Calculated properties

cubic DySe (Fm-3m) | r2SCAN | shear modulus: 35.6 GPa | Young's modulus: 94.3 GPa | Poisson ratio: 0.32 | density: 8.52 g/cm³ | hydrostatic bulk modulus: 89.3 GPa | universal anisotropy index: 5.7
orthorhombic CuTa2O6 (Pmmm) | r2SCAN | shear modulus: 103 GPa | Young's modulus: 262 GPa | Poisson ratio: 0.28 | density: 8.15 g/cm³ | hydrostatic bulk modulus: 194 GPa | universal anisotropy index: 1.3
monoclinic C6H7NS (Pc) | r2SCAN+rVV10 | shear modulus: 5.8 GPa | Young's modulus: 15.4 GPa | Poisson ratio: 0.33 | density: 1.40 g/cm³ | hydrostatic bulk modulus: 9.5 GPa | universal anisotropy index: 4.5
orthorhombic SrAl4O7 (Pmn2_1) | r2SCAN | shear modulus: 34.4 GPa | Young's modulus: 81.6 GPa | Poisson ratio: 0.19 | density: 3.20 g/cm³ | hydrostatic bulk modulus: 43.4 GPa | universal anisotropy index: 0.41; vs observed: SrAl4O7 (β, orthorhombic, Cmme): density 4.84 g/cm³ (single crystal, X-ray density, phase prepared at high pressure)
tetragonal Sr2PdCuN (P4/mmm) | r2SCAN | shear modulus: 36.8 GPa | Young's modulus: 93.4 GPa | Poisson ratio: 0.27 | density: 5.75 g/cm³ | hydrostatic bulk modulus: 66.6 GPa | universal anisotropy index: 0.83
cubic CaNi4Sn12 (Im-3) | r2SCAN | shear modulus: 21.6 GPa | Young's modulus: 59.3 GPa | Poisson ratio: 0.37 | density: 7.29 g/cm³ | hydrostatic bulk modulus: 76.3 GPa | universal anisotropy index: 2.1
monoclinic Bi5Fe2O12 (C2/m) | r2SCAN+U | shear modulus: 47.3 GPa | Young's modulus: 127 GPa | Poisson ratio: 0.34 | density: 8.66 g/cm³ | hydrostatic bulk modulus: 132 GPa | universal anisotropy index: 0.31
triclinic Bi3InTa4O16 (P1) | r2SCAN | shear modulus: 62.7 GPa | Young's modulus: 161 GPa | Poisson ratio: 0.29 | density: 9.06 g/cm³ | hydrostatic bulk modulus: 125 GPa | universal anisotropy index: 0.35
HfZn12 (I4/mmm) | r2SCAN | shear modulus: 61.5 GPa | Young's modulus: 155 GPa | Poisson ratio: 0.26 | density: 8.50 g/cm³ | hydrostatic bulk modulus: 108 GPa | universal anisotropy index: 0.32
K3NaMo2O8 (P-3m1) | r2SCAN | shear modulus: 16.3 GPa | Young's modulus: 41.8 GPa | Poisson ratio: 0.28 | density: 3.22 g/cm³ | hydrostatic bulk modulus: 31.3 GPa | universal anisotropy index: 1.0
tetragonal Ca6AuZn (I4/mmm) | r2SCAN | shear modulus: 14.9 GPa | Young's modulus: 37.5 GPa | Poisson ratio: 0.26 | density: 3.18 g/cm³ | hydrostatic bulk modulus: 26.0 GPa | universal anisotropy index: 0.19
orthorhombic CaZn (Pnma) | r2SCAN | shear modulus: 12.9 GPa | Young's modulus: 34.4 GPa | Poisson ratio: 0.33 | density: 3.33 g/cm³ | hydrostatic bulk modulus: 32.6 GPa | universal anisotropy index: 2.3; vs observed: CaZn (CrB type, Cmcm): density 3.23 g/cm³ (X-ray density, X-ray diffraction)
BiCuSnTe3 (P21/m) | r2SCAN+rVV10 | shear modulus: 14.6 GPa | Young's modulus: 37.7 GPa | Poisson ratio: 0.29 | density: 7.00 g/cm³ | hydrostatic bulk modulus: 26.2 GPa | universal anisotropy index: 3.7
Y6CuSb2 (P-62m) | r2SCAN+rVV10 | shear modulus: 37.4 GPa | Young's modulus: 93.9 GPa | Poisson ratio: 0.26 | density: 5.71 g/cm³ | hydrostatic bulk modulus: 63.8 GPa | universal anisotropy index: 0.34
TiAs (P63/mmc) | r2SCAN | shear modulus: 79.4 GPa | Young's modulus: 197 GPa | Poisson ratio: 0.24 | density: 5.90 g/cm³ | hydrostatic bulk modulus: 127 GPa | universal anisotropy index: 0.63
Li3FeF6 (Pna21) | r2SCAN+U | shear modulus: 32.7 GPa | Young's modulus: 83.3 GPa | Poisson ratio: 0.27 | density: 3.15 g/cm³ | hydrostatic bulk modulus: 60.4 GPa | universal anisotropy index: 0.18
BiAlF6 (R-3) | r2SCAN | shear modulus: 23.9 GPa | Young's modulus: 52.0 GPa | Poisson ratio: 0.09 | density: 5.25 g/cm³ | hydrostatic bulk modulus: 17.8 GPa | universal anisotropy index: 6.6
rhombohedral MgZr2Rh4Zn (R-3m) | r2SCAN | shear modulus: 70.1 GPa | Young's modulus: 186 GPa | Poisson ratio: 0.32 | density: 9.03 g/cm³ | hydrostatic bulk modulus: 175 GPa | universal anisotropy index: 0.12
orthorhombic Ba3Al2Sb4 (Pnma) | r2SCAN+rVV10 | shear modulus: 18.5 GPa | Young's modulus: 46.7 GPa | Poisson ratio: 0.26 | density: 5.09 g/cm³ | hydrostatic bulk modulus: 32.6 GPa | universal anisotropy index: 0.24
MgZn4Te5 (P3m1) | r2SCAN+rVV10 | shear modulus: 21.0 GPa | Young's modulus: 55.0 GPa | Poisson ratio: 0.31 | density: 5.27 g/cm³ | hydrostatic bulk modulus: 48.5 GPa | universal anisotropy index: 0.36
orthorhombic Sr3Mg4Pd4 (Immm) | r2SCAN | shear modulus: 22.9 GPa | Young's modulus: 59.9 GPa | Poisson ratio: 0.31 | density: 5.04 g/cm³ | hydrostatic bulk modulus: 51.3 GPa | universal anisotropy index: 0.41
trigonal Nb6Mo2Ga (P-3m1) | r2SCAN | shear modulus: 62.7 GPa | Young's modulus: 170 GPa | Poisson ratio: 0.35 | density: 8.84 g/cm³ | hydrostatic bulk modulus: 194 GPa | universal anisotropy index: 0.06
orthorhombic TiZn5 (Cmmm) | r2SCAN | shear modulus: 56.8 GPa | Young's modulus: 144 GPa | Poisson ratio: 0.27 | density: 7.18 g/cm³ | hydrostatic bulk modulus: 104 GPa | universal anisotropy index: 0.55
tetragonal WMo (P4/nmm) | r2SCAN | shear modulus: 143 GPa | Young's modulus: 369 GPa | Poisson ratio: 0.29 | density: 14.7 g/cm³ | hydrostatic bulk modulus: 296 GPa | universal anisotropy index: 0.14